First-principles data

Q: What does rev-vdW-DF2 give for the CHC adlayer on the Si-terminated C49-TiSi2(021) surface (a < c < b) (slab area 1.36 × 10⁻¹⁴ cm² per cell) (remark: the surface itself rearranges)?
A: The work function (5.2 per nm²) is 4.36 eV, the mean Bader charge per adsorbate (5.2 per nm²) is -2.25 e, the work function (7.4 per nm²) is 3.88 eV, the mean Bader charge per adsorbate (7.4 per nm²) is -2.31 e, the work function (8.1 per nm²) is 3.82 eV and the mean Bader charge per adsorbate (8.1 per nm²) is -2.37 e.

Q: What does PBEsol on rescaled r²SCAN geometries give for a self-supporting film (orientation (001), thickness 1.18 nm) of NbAs [I41md, tetragonal] (asymmetric slab of 8 atomic layers, ordered F adlayer (8.3 atoms/nm²) on the Nb-terminated top surface) (remark: this method missed its lab check on elements' work functions)?
A: The work function (mean of the top and bottom faces) is 5.38 eV.

Q: What does r²SCAN+rVV10 give for an inhibitor layer of aniline (bound by aniline → C6H6N* + ½ H2) on clean NiAl (110) facet (0.92 nm² periodic slab, molecular surface concentration 1.1 nm⁻²)?
A: The work function is 4.16 eV.

Q: What does RPBE on rescaled r²SCAN geometries give for an unsupported nanowire of diameter 0.65 nm with its axis along [100], made of Ir [Fm-3m, cubic] (9 atoms/cell) (remark: this method missed its lab check on elements' work functions)?
A: The work function is 4.59 eV.